Calculated properties

At the r2SCAN+rVV10 level, Ho10Tl3Bi3 in P-62m shows a mass density of 10.74 g cm⁻³, a formation energy ΔEcp relative to the most competing phases of -29 meV per atom and a total density of states (TDOS) at EF of 0.42 per eV per atom.
At the r2SCAN+U with the gap of HSE06, with independent particles level, Li2Cu5Si4O14 in P-1 shows an imaginary part of the film's refractive index at 365 nm of 0.00 and a 365 nm refractive index (RI) of the film of 1.88.
At the r2SCAN+rVV10 level, Mg3Al2Se6 in R-3m shows a V/N of 22.6 Å3/atom.
At the DFT-r2SCAN level, the (001) surface of Ga2Se5 in C2/m shows a surface energy γ of 0.05 J/m^2.
According to DFT-r2SCAN, Hf₂Pt₃Zn intermetallic in P3̄m1, #164 has a mass density of 16.29 g cm⁻³, a formation energy ΔEcp relative to the most competing phases of 76 meV per atom, a cohesive energy per atom of 6.20 eV/atom and a total density of states (TDOS) at EF of 0.45 per eV per atom.
According to DFT-r2SCAN, the (102) surface plane of tungsten iron boride (WFeB) in Pnma, #62 has a work function φ of 4.90 eV.
According to r2SCAN+rVV10, In₄HgAs₄Se in R3m, #160 (remark: without scattering by electrons) has a κph,a (300 K, r2SCAN BTE) of 3.52 W/mK, a lattice thermal conductivity along the b axis at 300 K (BTE, r2SCAN) of 3.52 W/mK, a lattice thermal conductivity along [001] at 300 K obtained by solving the BTE with r2SCAN force constants of 1.15 W/mK, an isotopically pure average lattice thermal conductivity at 300 K (r2SCAN, BTE) of 2.74 W/mK and a κL along the highest-κ direction at 300 K (r2SCAN, BTE) of 3.52 W/mK.
At the DFT-r2SCAN level, La₄Ga₂Sn₅ intermetallic in P2/m, #10 shows a V/N of 28.6 Å3/atom.